Simulation summary

Task: estimate the DFT-r2SCAN result for Bi5CuS8 (C2).
Answer: cell volume per atom 24.8 Å3/atom